First-principles data

TlAgPtF₆ (space group P312) by PET-MAD-S 1.6 (machine-learned potential) => elastic constant C11 38.84 GPa, elastic constant C12 39.52 GPa, elastic constant C13 19.36 GPa, elastic constant C33 21.43 GPa, elastic constant C44 8.48 GPa
Bi₂S₂Te (space group I4/mmm) by SCAN+rVV10 => volume 27.4 Å³ per atom
Ti₂VS₂Se₄ (space group P3m1) by mBEEF => theoretical band gap 0.00 eV
Bi₃O₄Cl (space group P4/mmm) by DFT-HSE06 => theoretical band gap 2.00 eV [experimental value: Bi3O4Cl (phase not stated): band gap 2.8 eV]
Ta₅WNb₆ (space group Immm) by DFT-PBEsol => formation energy -0.01 eV per atom
WSeTe (space group Cm) by rev-vdW-DF2 => volume 23.6 Å³ per atom
TaNi (space group Pm3̄m) by PBEsol+DMFT => largest lasting moment of a d shell in the paramagnet 0.136 μB, largest instantaneous moment of a d shell 1.060 μB, mass enhancement of the quasiparticles 1.201
CSe₂ (space group P4₂/mnm) by HSE06+D3 => density 2.638 g/cm³, mean distance to the nearest neighbour 1.686 Å, lattice constant a 5.794 Å, lattice constant c 6.374 Å, mean distance from the Se site to its first shell of neighbours 1.686 Å